Calculated properties

According to r2SCAN+rVV10, Ca$_3$SiO (001) [Pnma] deposited on manganese(II) fluoride (100) [P4$_2$/mnm] has an ideal work of separation (W$_{sep}$) of 1.39 J/m2, a shortest interatomic distance across the interface of 2.17 Å and a dipole-induced potential shift at the interface of -2.40 eV.

According to r2SCAN+rVV10, ThRh$_3$ (110) [Pm$\bar{3}$m] deposited on osmium (0001) [P6$_3$/mmc] has an ideal work of separation (W$_{sep}$) of 4.73 J/m2, a shortest interatomic distance across the interface of 2.52 Å and a ΔΦ (ThRh$_3$ relative to Os) of -1.21 eV.

At the r2SCAN+rVV10 level, boron arsenide (110) [F$\bar{4}$3m] deposited on indium phosphide (110) [F$\bar{4}$3m] shows an ideal work of separation (W$_{sep}$) of 1.43 J/m2, a shortest interatomic distance across the interface of 1.95 Å and a dipole-induced potential shift at the interface of 0.729 eV.

At the HSE06 with spin-orbit coupling where it matters, at 300 K level, monoclinic ordered MgGeAs$_{0.5}$P$_{1.5}$ (C2) shows a HSE06 electron DOS mass of 0.46 m_0.

According to r2SCAN+rVV10 with HSE06 band edges, a ruthenium (0001) [P6$_3$/mmc] contact on indium monoselenide (0001) [R3m] (remark: this method failed a lab check: a barrier's change between two metals on one substrate) has an n-type Schottky barrier height of 0.0144 eV and a p-type Schottky barrier height of 1.11 eV.

According to HSE06 + spin-orbit coupling, the interface of In$_x$Al$_{1-x}$P (x = 0.25) with Al$_x$Ga$_{1-x}$As (x = 0.125), strained to GaAs (001) has a CBO (Al$_{0.125}$Ga$_{0.875}$As − In$_{0.25}$Al$_{0.75}$P) of 0.147 eV, a VBO (In$_{0.25}$Al$_{0.75}$P − Al$_{0.125}$Ga$_{0.875}$As) of -0.757 eV, a theoretical energy gap of In$_{0.25}$Al$_{0.75}$P of 2.05 eV and a theoretical energy gap of Al$_{0.125}$Ga$_{0.875}$As of 1.44 eV.

At the r2SCAN+rVV10 with HSE06 band edges level, a film of La$_2$GeI$_2$ (0001) [R$\bar{3}$m] on gallium antimonide (111)B [F$\bar{4}$3m], coincidence cell 2 shows a VBO (La$_2$GeI$_2$ − GaSb) of -0.207 eV and a CBO (La$_2$GeI$_2$ − GaSb) of -0.185 eV.

At the r2SCAN+rVV10 with HSE06 band edges level, I4/mmm Ca4P2O(001) on F-43m YNiBi(100) shows a VBO (Ca$_4$P$_2$O − YNiBi) of -2.03 eV and a CBO (Ca$_4$P$_2$O − YNiBi) of -0.217 eV.